DFT results

We ran DFT (PBEsol) on a freestanding sheet of Sn₂Ge₂H (Cl substitution at the outermost H sites) and found that its workfunction is 6.12 eV. We ran DFT (PBEsol) on B₁₁SiAs₂ (C2/m, No. 12) (near pair) (remark: doubtful: the cell, or its vacuum, may be too small for this result) and found that its defect–defect interaction energy (negative if attractive) is 0.609 eV. When InAlB₄N₆ (Cm, No. 8) is calculated with DFT (PBE), the atomic volume is 9.9 Å3/atom. We ran DFT (PBEsol) on a (0001) surface slab of InTi₃ (thickness ≈ 7 Å) and found that its a-axis length is 5.829 Å, its mean NN distance is 2.847 Å and its out-of-plane distance between the outermost atoms is 5.018 Å. When a Ga atom occupying a Hg lattice site (site 2 of 3) in HgS (P6₃mc, No. 186) (1-in-18 replacement) is calculated with r2SCAN meta-GGA, the substitution energy is -0.99 eV. When a Mn atom occupying a Fe lattice site (12-fold site) in Fe₂As (P4/nmm, No. 129) (1-in-16 replacement) is calculated with r2SCAN meta-GGA, the substitution energy is -0.16 eV. We ran DFT-LDA on the (010) surface plane of AlIn₂PSb₂ (Cm, No. 8) (4.4 Å thick film) (remark: doubtful: it includes the strain energy of another functional's geometry) and found that its surface energy γ is 0.54 J/m2. We ran r2SCAN meta-GGA on In substituting for Hf in HfSnO4 (P-421m) (1 in 4) and found that its substitution energy is 7.91 eV. When a neutral Nb vacancy in Nb (Im-3m) (32-atom cell, from the pure elements) is calculated with r²SCAN+SOC (remark: doubtful: it includes the strain energy of another functional's geometry), the E_f is 2.56 eV. When Nb (Im-3m) is measured, the vacancy formation energy is 2.6 eV (monovacancy formation enthalpy, positron annihilation). When the (11-20) surface of ZnSiCS (R3m) (8.2 Å film) is calculated with DFT (PBEsol), the mean NN distance is 1.971 Å, the slab thickness d between the centres of the outermost atoms is 7.688 Å and the smallest interatomic separation is 1.760 Å. When a Zn atom occupying an Al lattice site (site 3 of 3) in AlInSe₂ (Cm, No. 8) (11.1% Zn-doped) is calculated with DFT-LDA, the calculated largest spacing between adjacent energy levels near the Fermi level is 0.928 eV and the calculated gap between the highest occupied and lowest unoccupied levels is 0.000 eV. We ran DFT-LDA on the (010) surface plane of costibite (CoSbS) (9.7 Å thick film) (remark: doubtful) and found that its DOS near E_F (about ±0.2 eV) is 0.316 states/eV per atom. We ran DFT-LDA on the (010) surface plane of PdS₂ (Pbca, No. 61) (11.2 Å thick film) and found that its surface energy γ is 0.81 J/m2. We ran DFT (PBEsol) on AlInO₃ (Cm, No. 8) and found that its G_H is 51.10 GPa, its Hill Young's modulus E_H is 139.6 GPa, its highest Gamma-point phonon wavenumber of the calculated cell is 768.8 cm^-1 and its hole effective mass (harmonic mean over directions) is 2.755 m₀. We ran DFT (PBEsol) on the (010) surface plane of γ-Y₂Si₂O₇ (10.8 Å thick film) and found that its E_vac − E_CBM is 2.33 eV. We ran r2SCAN meta-GGA on a Ga atom occupying a Li lattice site (next to 8 Li) in AuLi₃ (Fm3̄m, No. 225) (1-in-24 replacement) and found that its DOS near E_F (about ±0.4 eV) is 0.306 states/eV per atom. When a sheet of ZrSn2S6 is calculated with DFT (PBE), the E_vac − E_CBM is 5.69 eV. We ran DFT (PBEsol) on the (112̄0) surface plane of PbCdSSe (R3m, No. 160) (8.1 Å thick film) and found that its ionization energy is 4.90 eV. When a Si atom occupying an Al lattice site (site 2 of 2) in Al₂NiNb (I4̄m2, No. 119) (1-in-18 replacement) is calculated with DFT (PBEsol), the DOS near E_F (about ±0.4 eV) is 0.812 states/eV per atom. When CuCo (P6̄m2, No. 187) is calculated with DFT (PBEsol), the a-axis length is 2.458 Å, the c lattice constant is 4.166 Å, the mass per unit volume is 9.329 g/cc, the mean NN distance is 2.458 Å and the smallest interatomic separation is 2.458 Å. We ran SevenNet-l3i5 (machine-learned potential) on TiHfSi₄ (Amm2, No. 38) and found that its bulk modulus B is 149 GPa. We ran r2SCAN meta-GGA on a neutral C vacancy (site 1 of 2) in 4H-SiC (P63mc) (72-atom cell) and found that its calculated gap between the highest occupied and lowest unoccupied levels is 0.000 eV. When a C atom occupying a N lattice site in NbTaN₂ (P6̄, No. 174) (1-in-18 replacement) is calculated with DFT (PBEsol), the a-axis length is 5.190 Å, the c lattice constant is 5.796 Å, the average distance from the dopant site to its 5 nearest neighbors is 2.135 Å and the ΔV/V (per-atom volumes) is 0.254 %. We ran r2SCAN meta-GGA on a neutral missing N atom in a sheet of BN (32-atom supercell) and found that its ionization energy is 3.20 eV.